Hf on In's site in bixbyite In2O3 in Ia-3 (C2-symmetric In site, charge +1, no free-carrier scattering, 1e20 defects/cm³) was studied in PBEsol (partly with r²SCAN force constants) + T-matrix and Boltzmann transport (remark: the same calculation in r2SCAN missed its lab check on dopants that give free carriers; the defect's scattering is probably a little low), where its 200 K lattice thermal conductivity equals 20.5 W m-1 K-1, its 400 K lattice thermal conductivity equals 8.91 W m-1 K-1 and its 600 K lattice thermal conductivity equals 5.95 W m-1 K-1.
Within HSE06 (partly with r²SCAN force constants) + T-matrix and Boltzmann transport, interstitial F in alpha-aluminum(III) oxide in R-3c, rhombohedral (-1 charge state, 1 × 10²⁰ defects per cm³, excluding scattering by free carriers, isotropic average) (remark: the same calculation in r2SCAN missed its lab check on dopants that give free carriers; the defect's scattering is probably a little low) is found to have a 200 K lattice thermal conductivity of 54.5 W m-1 K-1, a 400 K lattice thermal conductivity of 22.6 W m-1 K-1 and a 600 K lattice thermal conductivity of 15.0 W m-1 K-1.
Ga on In's site in wurtzite InN in P63mc (neutral, 1e20 defects/cm³, averaged over directions) was studied in HSE06 (partly with r²SCAN force constants) + T-matrix and Boltzmann transport (remark: the same calculation in r2SCAN missed its lab check), where its 200 K lattice thermal conductivity equals 130 W m-1 K-1, its 400 K lattice thermal conductivity equals 62.7 W m-1 K-1 and its 600 K lattice thermal conductivity equals 41.4 W m-1 K-1.
Within HSE06 (partly with r²SCAN force constants) + T-matrix and Boltzmann transport, N at the C position in zinc-blende carborundum (net charge +1 per defect, number density 1 x 10^20/cm^3, scattering by free charge carriers excluded) (remark: the same calculation in r2SCAN missed its lab check on dopants that give free carriers; the defect's scattering is probably a little low; the change in the bonds probably reaches beyond the atoms calculated) is found to have a 200 K lattice thermal conductivity of 953 W m-1 K-1, a 400 K lattice thermal conductivity of 353 W m-1 K-1 and a 600 K lattice thermal conductivity of 216 W m-1 K-1.
Within r²SCAN + T-matrix and Boltzmann transport, Ge at the Sb position in zinc-blende gallium(III) antimonide (net charge -1 per defect, number density 1 x 10^20/cm^3, scattering by free charge carriers excluded) (remark: this method missed its lab check on dopants that give free carriers; the defect's scattering is probably a little low) is found to have a 200 K lattice thermal conductivity of 47.3 W m-1 K-1, a 400 K lattice thermal conductivity of 22.8 W m-1 K-1 and a 600 K lattice thermal conductivity of 14.3 W m-1 K-1.
Within PBEsol (partly with r²SCAN force constants) + T-matrix and Boltzmann transport, As at the B position in boron nitride in F-43m, cubic (1 × 10²⁰ cm⁻³ defects in the +1 charge state, 1 unpaired electron each, excluding scattering by free carriers) (remark: the same calculation in r2SCAN missed its lab check on dopants that give free carriers; the defect's scattering is probably a little low; leaves out scattering by the defect's spin or reorientation; from a small supercell, whose images affect the defect strongly) is found to have a 200 K lattice thermal conductivity of 470 W m-1 K-1, a 400 K lattice thermal conductivity of 277 W m-1 K-1 and a 600 K lattice thermal conductivity of 239 W m-1 K-1.
S on O's site in MgO in Fm-3m (neutral, 1e20 defects/cm³) was studied in r²SCAN + T-matrix and Boltzmann transport (remark: this method missed its lab check), where its 200 K lattice thermal conductivity equals 64.4 W m-1 K-1, its 400 K lattice thermal conductivity equals 32.0 W m-1 K-1 and its 600 K lattice thermal conductivity equals 21.1 W m-1 K-1.
Within r²SCAN + T-matrix and Boltzmann transport, interstitial Fe in beta-Si3N4 in P63/m (charge +1, 3 unpaired electrons, no free-carrier scattering, 1e20 defects/cm³, averaged over directions) (remark: this method missed its lab check on dopants that give free carriers; the defect's scattering is probably a little low; leaves out scattering by the defect's spin or reorientation; this method makes the pure crystal's conductivity far too high) is found to have a 200 K lattice thermal conductivity of 225 W m-1 K-1, a 400 K lattice thermal conductivity of 104 W m-1 K-1 and a 600 K lattice thermal conductivity of 65.9 W m-1 K-1.
The O vacancy in IGZO in R3m, rhombohedral (1 × 10²⁰ cm⁻³ defects of charge +2 on oxygen sites surrounded by 1 Zn and 3 In, ordered structural model, phonon scattering by carriers ignored, mean over crystal directions) was studied in HSE06 (partly with r²SCAN force constants) + T-matrix and Boltzmann transport (remark: the same calculation in r2SCAN missed its lab check on dopants that give free carriers; the defect's scattering is probably a little low; the real, disordered material conducts heat much less well; a lower structure may have been missed; this charge state may not be the stable one), where its 200 K lattice thermal conductivity equals 32.9 W m-1 K-1, its 400 K lattice thermal conductivity equals 15.2 W m-1 K-1 and its 600 K lattice thermal conductivity equals 9.97 W m-1 K-1.
S at the As position in zinc-blende aluminium arsenide in F-43m, cubic (net charge +1 per defect, number density 1 x 10^20/cm^3, scattering by free charge carriers excluded) was studied in PBEsol (partly with r²SCAN force constants) + T-matrix and Boltzmann transport (remark: the same calculation in r2SCAN missed its lab check on dopants that give free carriers; the defect's scattering is probably a little low), where its 200 K lattice thermal conductivity equals 74.1 W m-1 K-1, its 400 K lattice thermal conductivity equals 36.5 W m-1 K-1 and its 600 K lattice thermal conductivity equals 23.5 W m-1 K-1.
Within r²SCAN + T-matrix and Boltzmann transport, interstitial Al in cubic boron monoarsenide (net charge +1 per defect, number density 1 x 10^20/cm^3, scattering by free charge carriers excluded) (remark: this method missed its lab check on dopants that give free carriers; rough, as its electronic state depends on the k-points) is found to have a 200 K lattice thermal conductivity of 184 W m-1 K-1, a 400 K lattice thermal conductivity of 101 W m-1 K-1 and a 600 K lattice thermal conductivity of 77.7 W m-1 K-1.
Se at the P position in zinc-blende indium monophosphide in F-43m, cubic (net charge +1 per defect, number density 1 x 10^20/cm^3, scattering by free charge carriers excluded) was studied in r²SCAN + T-matrix and Boltzmann transport (remark: this method missed its lab check on dopants that give free carriers; the defect's scattering is probably a little low), where its 200 K lattice thermal conductivity equals 49.3 W m-1 K-1, its 400 K lattice thermal conductivity equals 26.2 W m-1 K-1 and its 600 K lattice thermal conductivity equals 17.2 W m-1 K-1.
Within HSE06 (partly with r²SCAN force constants) + T-matrix and Boltzmann transport, H at the P position in zinc-blende aluminum monophosphide in F-43m, cubic (q = 0, H displaced into an interstitial–vacancy-like geometry, n_def = 1 × 10²⁰ cm⁻³) (remark: the same calculation in r2SCAN missed its lab check) is found to have a 200 K lattice thermal conductivity of 55.1 W m-1 K-1, a 400 K lattice thermal conductivity of 32.9 W m-1 K-1 and a 600 K lattice thermal conductivity of 24.4 W m-1 K-1.
Within HSE06 (partly with r²SCAN force constants) + T-matrix and Boltzmann transport, substitutional Ca in diamond-cubic germanium in Fd-3m, cubic (charge state -2, off-site Ca (interstitial–vacancy-like), free-carrier scattering neglected, defect concentration 1×10²⁰ cm⁻³) (remark: the same calculation in r2SCAN missed its lab check on dopants that give free carriers; from a small supercell, whose images affect the defect strongly) is found to have a 200 K lattice thermal conductivity of 34.2 W m-1 K-1, a 400 K lattice thermal conductivity of 21.5 W m-1 K-1 and a 600 K lattice thermal conductivity of 16.2 W m-1 K-1.
Within HSE06 (partly with r²SCAN force constants) + T-matrix and Boltzmann transport, interstitial H in diamond cubic Si in Fd-3m (charge -1, no free-carrier scattering, 1e20 defects/cm³) (remark: the same calculation in r2SCAN missed its lab check on dopants that give free carriers; from a small supercell, whose images affect the defect strongly) is found to have a 200 K lattice thermal conductivity of 215 W m-1 K-1, a 400 K lattice thermal conductivity of 95.0 W m-1 K-1 and a 600 K lattice thermal conductivity of 61.8 W m-1 K-1.
Cl at the As position in ZB indium monoarsenide (net charge +2 per defect, number density 1 x 10^20/cm^3, scattering by free charge carriers excluded) was studied in HSE06 (partly with r²SCAN force constants) + T-matrix and Boltzmann transport (remark: the same calculation in r2SCAN missed its lab check on dopants that give free carriers; the defect's scattering is probably a little low), where its 200 K lattice thermal conductivity equals 14.1 W m-1 K-1, its 400 K lattice thermal conductivity equals 8.44 W m-1 K-1 and its 600 K lattice thermal conductivity equals 6.08 W m-1 K-1.